{"compound": "cleavage of the W–O bond by HF in water for the WO2(OH)-OWO2OH cluster model of WO3", "system": "no further explicit waters, etchant at 1 mol/L, a path on which the metal first binds the new group", "method": "LC-ωPBE-D3(BJ)/SMD//B3LYP-D4", "remark": "this method missed its lab check; the metal has fewer neighbors than in many solids, so may react far more easily than its film; the metal may hold too few waters; ωB97M-V's barriers on metals are below measured ones; forms with a further bridge, which can be much lower, were left out", "ΔG‡ at 25 °C (maximum rise in G from the reactants or any prior minimum) [kJ mol⁻¹]": 46.5, "log10 of the per-bond transition state theory rate in s⁻¹ at 25 °C in 1 M etchant": 4.6}
{"compound": "cleavage of the Ga–N bond by HF in water for the Ga(NH2)2(NH3)-NHGa(NH2)2(NH3) cluster model of GaN", "system": "3 further explicit waters, etchant at 1 mol/L, an alternative to the lowest path found, a path on which the metal first binds the new group", "method": "LC-ωPBE-D3(BJ)/SMD//B3LYP-D4", "remark": "this method missed its lab check; the metal has fewer neighbors than in many solids, so may react far more easily than its film; the metal may hold too few waters; ωB97M-V's barriers on metals are below measured ones; forms with a further bridge, which can be much lower, were left out", "ΔG‡ at 25 °C (maximum rise in G from the reactants or any prior minimum) [kJ mol⁻¹]": 71.1}
{"compound": "breaking of the silicon-silicon bond in SiF3-SiH2F (a molecular model of silicon) by the F⁻ ion in water", "system": "3 further explicit waters, etchant at 1 mol/L, associative path", "method": "ωB97M-V/SMD//B3LYP-D4", "remark": "this method missed its lab check; rough, as its top isn't a saddle", "ΔG‡ at 25 °C (maximum rise in G from the reactants or any prior minimum) [kJ mol⁻¹]": 76.7, "log10 of the per-bond transition state theory rate in s⁻¹ at 25 °C in 1 M etchant": -0.6, "per-bond log_10(k_TST/L mol⁻¹ s⁻¹) at 25 °C in the dilute limit": 6.2}
{"compound": "aqueous cleavage of the Si-Si bond of SiF3-SiH2PH2 (a cluster model of phosphorus-doped silicon) by HF", "system": "3 further explicit waters, etchant at 1 mol/L, an alternative to the lowest path found, associative path", "method": "ωB97M-V/SMD//B3LYP-D4", "remark": "this method missed its lab check", "ΔG‡ at 25 °C (maximum rise in G from the reactants or any prior minimum) [kJ mol⁻¹]": 109.1}
{"compound": "H3PO4-assisted hydrolysis of the Si–Si bond in the silicon cluster model SiH2F-SiH3 in aqueous solution", "system": "3 further explicit waters, etchant at 1 mol/L, an alternative to the lowest path found, associative path", "method": "ωB97M-V/C-PCM//B3LYP-D4", "remark": "this method missed its lab check", "ΔG‡ at 25 °C (maximum rise in G from the reactants or any prior minimum) [kJ mol⁻¹]": 113.9}
{"compound": "reaction of the HF2⁻ anion with ScF2(H2O)–OSc(OH)2(H2O) (model compound for Sc2O3) that cleaves the Sc–O linkage in water", "system": "3 further explicit waters, etchant at 1 mol/L, a path on which the metal first binds the new group", "method": "r2SCAN-D4/SMD//B3LYP-D4", "remark": "this method missed its lab check; the metal has fewer neighbors than in many solids, so may react far more easily than its film; the metal may hold too few waters; ωB97M-V's barriers on metals are below measured ones; forms with a further bridge, which can be much lower, were left out", "ΔG‡ at 25 °C (maximum rise in G from the reactants or any prior minimum) [kJ mol⁻¹]": 32.8, "log10 of the per-bond transition state theory rate in s⁻¹ at 25 °C in 1 M etchant": 7.1}
{"compound": "Si-O scission of Si(CH2CH2CF3)(OH)2-OSiH3 by H2O aided by H3PO4 in water, modelling a low-k film or a silane-derived monolayer", "system": "3 further explicit waters, etchant at 1 mol/L, an alternative to the lowest path found, associative path", "method": "ωB97M-V/C-PCM//B3LYP-D4", "remark": "this method missed its lab check", "ΔG‡ at 25 °C (maximum rise in G from the reactants or any prior minimum) [kJ mol⁻¹]": 110.1}
{"compound": "the aqueous cleavage of the Si-O bond of Si(NH2)2(OH)-OSiH3 (a cluster model of silicon oxynitride) by HO2⁻ (keeping its O-O bond)", "system": "3 further explicit waters, etchant at 1 mol/L, associative path", "method": "PBE0-D3(BJ)/SMD//B3LYP-D4", "remark": "this method missed its lab check; probably overstates the barrier, as another protonated group would leave first", "maximum Gibbs energy rise from the reactants or any on- or off-path minimum to a later transition state at 25 °C [kJ mol⁻¹]": 56.8, "log10 of the per-bond transition state theory rate in s⁻¹ at 25 °C in 1 M etchant": 2.9}